Calculated properties

crystal, space group, case, theory, remark, result, measured
SrSnF6, R-3, -, SevenNet-l3i5 (machine-learned potential), -, formation energy -3.12 eV/atom, -
Ga2AlB2P5, R3m, same cell size and shape as Ga2AlB2As5, PET-OMat-S (machine-learned potential), without LO-TO splitting, highest zone-center phonon frequency 677 cm-1, -
CuAgGa2S2Se2, P1, -, DFT (r2SCAN), without LO-TO splitting, highest zone-center phonon frequency 342 cm-1, -
Li2TeI6, R-3, -, HSE06+D3, without LO-TO splitting, highest zone-center phonon frequency 235 cm-1, -
Cr3W5, Im-3m, -, r2SCAN+rVV10, -, density of states within about 0.2 eV of the Fermi level 0.483 states/eV per atom, -
NbAgAu, P63/mmc, -, DFT (r2SCAN), -, volume 17.1 Å³/atom, -
LiZnAsO4, I-4, -, DFT (r2SCAN), -, mean electron effective mass 0.46 m_e, -
palladium monosilicide (PdSi), P4/nmm, -, hybrid DFT (HSE06), -, formation energy -0.61 eV/atom, PdSi (Pnma): formation enthalpy -54 kJ/mol
InGaAl2Sb2As2, Cm, "+3.6% uniaxial strain along [010], other dimensions held", hybrid DFT (HSE06), -, mean distance to the nearest neighbour 2.569 Å; shortest distance from Sb to its first shell of neighbours 2.644 Å; longest distance from Sb to its first shell of neighbours 2.821 Å, -
Cs2Rb2Li2BiSb, Pm, -, TASK, -, mean electron effective mass 0.28 m_e, -
digold sulfide (Au2S), Pn-3m, "under uniaxial strain of +1.6% in the [111] direction, other dimensions fixed", hybrid DFT (HSE06), -, "calculated smallest direct gap 3.055 eV; energy relative to the unstrained cell 1.555 meV/atom; uniaxial stress, positive in tension 1.294 GPa", -
L10 titanium monoaluminide, -, -, DFT (PBEsol), -, "resistivity times mean free path, ρλ (in the basal plane) 8.037 10⁻¹⁶ Ω m²; resistivity times mean free path, ρλ (along c) 10.11 10⁻¹⁶ Ω m²", -
Mg2ZnO3, I4/mmm, "ε_[110] = -2.4%, uniaxial", PET-MAD-S 1.6 (machine-learned potential), -, "energy relative to the unstrained cell 4.328 meV/atom; uniaxial stress, positive in tension -6.362 GPa", -
AgInSTe, Cc, -, DFT (LDA), -, volume 26.9 Å³/atom, -
Th2N2BrCl, P4mm, -, PET-MAD-S 1.6 (machine-learned potential), -, energy of mixing from ThNCl and ThNBr in the P4/nmm structure 5.872 meV/atom, -
KCN, Pmmn, -, DD-PBE0, -, calculated band gap 10.06 eV, -
tritin tetranitride (Sn3N4), Pnma, -, DFT (LDA), -, mean electron effective mass 0.10 m_e, -
Al2SiTe, I-42d, -, DFT (PBEsol), -, formation energy -0.09 eV/atom, -
InBrI2, Cm, -, rVV10, -, lowest optical phonon at the zone centre (negative if imaginary) 29.67 cm⁻¹, -
Ir5Cu, P4/mmm, -, SevenNet-l3i5 (machine-learned potential), -, formation energy 0.03 eV/atom, -
ordered W0.5Mo0.5Ni, Pm, -, AM05, doubtful, mean Fermi velocity 3.129 10⁵ m/s, -
Y6BiO12, R-3, -, vdW-DF2, -, calculated band gap 0.00 eV, -
AgSn2, I4/mcm, same cell size and shape as AgIn2, DFT (PBEsol), -, mean distance to the nearest neighbour 2.890 Å; mean distance from the Sn site to its 15 nearest neighbours 3.339 Å, -
CuInAl3GaO8, R3m, -0.5% biaxial strain parallel to (0001), DFT (r2SCAN), -, volume 10.1 Å³/atom, -
Sc3In3YN7, R3m, -, r2SCAN+rVV10, doubtful: it includes the strain energy of another functional's geometry, formation energy -1.24 eV/atom, -
CsAsSTe, R3m, -, DFT (PBEsol), -, volume 29.4 Å³/atom, -
KNaZrCl6, I-4, -, hybrid DFT (HSE06), -, calculated band gap 4.91 eV, -
Co2Al2PbSi, Imma, -, DFT (r2SCAN), without LO-TO splitting, highest zone-center phonon frequency 399 cm-1, -
Tl2In3Br3I2, C2/m, -, PET-OMAD-S (machine-learned potential), -, shear modulus (Hill average) 5.22 GPa; Young's modulus (Hill average) 14.11 GPa; highest zone-centre vibration of the computed cell 94.23 cm⁻¹; energy of mixing from Tl5Br3I2 and In5Br3I2 in the C2/m structure 1.151 meV/atom; Poisson's ratio (Hill average) 0.352; longitudinal speed of sound in a polycrystal 2.015 km/s, -
La4SeS3Cl4, Pm, -, hybrid DFT (HSE06), -, bulk modulus 61 GPa, -
K4PdPtS4, Cm, -, r2SCAN-L, doubtful, hole mass (harmonic mean over directions) 1.669 m_e, -
La3Ga2, I4/mmm, "+3% biaxial strain in the (001) plane, other dimensions held", DFT (r2SCAN), -, lowest optical phonon at the zone centre (negative if imaginary) 39.14 cm⁻¹, -